barium monosilicide (BaSi), (100) slab, around 8 angstroms thick, outermost barium swapped out for calcium by PBE → mean distance to the closest neighbouring atom 2.824 angstrom, vertical distance between the top and bottom atoms 4.655 angstrom, first-neighbor distance from a substitutional site to the film's host atoms 3.070 angstrom
SrCu₂Sb₂ (110) (No. 129), film thickness 6.8 Å by r2SCAN → mean distance to the closest neighbouring atom 2.748 angstrom, vertical distance between the film's topmost and bottommost nuclei 4.946 angstrom, minimum interatomic distance 2.548 angstrom
Bi2Te3-type diindium tritelluride (No. 166), 2D sheet, 1-layer by PBE+D3(BJ) → mean distance to the closest neighbouring atom 2.930 angstrom, vertical distance between the top and bottom atoms 7.059 angstrom, cell parameter a 4.208 angstrom
potassium phosphide (K₃P) (No. 194), (0001)-oriented surface, film thickness 14.6 Å by LDA → mean distance to the closest neighbouring atom 3.211 angstrom, vertical distance between the film's topmost and bottommost nuclei 13.07 angstrom, minimum interatomic distance 3.165 angstrom
In₂AlPSb₂ (112̄0) (No. 156), film thickness 8.7 Å by PBEsol → mean distance to the closest neighbouring atom 2.598 angstrom, vertical distance between the film's topmost and bottommost nuclei 7.682 angstrom, minimum interatomic distance 2.367 angstrom
NiAs-type MgTe (P63/mmc), (10-10) surface, 7.3 Å film by PBE → mean distance to the closest neighbouring atom 2.935 angstrom, vertical distance between the film's topmost and bottommost nuclei 6.103 angstrom, minimum interatomic distance 2.929 angstrom
IrPtGeSi (Pmn21), (010) surface, 11.0 Å film by r2SCAN → mean distance to the closest neighbouring atom 2.440 angstrom, vertical distance between the film's topmost and bottommost nuclei 10.15 angstrom, minimum interatomic distance 2.401 angstrom
GaIn₃As₄ (112̄0) (No. 160), film thickness 8.6 Å by PBE → mean distance to the closest neighbouring atom 2.589 angstrom, vertical distance between the film's topmost and bottommost nuclei 7.173 angstrom, minimum interatomic distance 2.460 angstrom
W₂FeB₂ (100) (No. 71), film thickness 7.9 Å by PBE → mean distance to the closest neighbouring atom 2.079 angstrom, vertical distance between the film's topmost and bottommost nuclei 6.667 angstrom, minimum interatomic distance 1.624 angstrom
zincblende aluminum arsenide (110), film thickness 4.0 Å by PBEsol → mean distance to the closest neighbouring atom 2.400 angstrom, vertical distance between the film's topmost and bottommost nuclei 2.478 angstrom, minimum interatomic distance 2.400 angstrom
TiVCN (110) (No. 123), film thickness 8.3 Å by r2SCAN → mean distance to the closest neighbouring atom 2.008 angstrom, vertical distance between the film's topmost and bottommost nuclei 6.425 angstrom, minimum interatomic distance 1.896 angstrom
RbMnSb (P4/nmm), (100) surface, 11.5 Å film by PBEsol (remark: not the ground state) → mean distance to the closest neighbouring atom 2.926 angstrom, vertical distance between the film's topmost and bottommost nuclei 10.09 angstrom, minimum interatomic distance 2.578 angstrom